{"formula": "amorphous SiO₂ network", "case": "one NH3 molecule", "xc": "r²SCAN on r²SCAN+rVV10 geometries", "remark": "not checked against measurements; a learned potential made the glass; in some cells a lower path may be missing", "median permeation barrier over 5 cells (highest point on the lowest-barrier path through the glass, relative to the free gas) [eV]": 0.38, "migration barrier from the lowest-energy site to the highest saddle point on the most favorable path through the glass, median across 5 simulation cells [eV]": 0.80}
{"formula": "BiSbTe₃", "sg": "P2/m", "case": "Hf on the Bi site (Hf_Bi), an ordered alloy", "xc": "DD-RSH-CAM", "remark": "a further charge may be stable; this method missed its lab check", "maximum stable charge state, q_max [e]": 1, "lowest stable charge state q [e]": 0.00}
{"formula": "Mg", "sg": "I4/mmm", "case": "(111) top surface, current in that plane and perpendicular to [10-1], single crystal with fully diffuse surfaces", "xc": "r²SCAN + a Boltzmann size-effect model", "remark": "not checked against measurements; in this method it relaxed into a higher symmetry; the lattice has imaginary phonons at 295 K in one or more functionals", "ρ(295 K) of a square wire, w = h = 5 nm [μΩ·cm]": 19.1, "ρ(295 K) of a square wire, w = h = 10 nm [μΩ·cm]": 11.3, "ρ(295 K) of a square wire, w = h = 20 nm [μΩ·cm]": 7.30}
{"formula": "AlMe3 adsorbed on TiN(111), with a full layer of NH in the places of the next N", "case": "coverage 1.08 per nm², intact", "xc": "rev-vdW-DF2", "remark": "an idealized termination", "shortest Al-N bond length between adsorbate and surface [Å]": 2.07}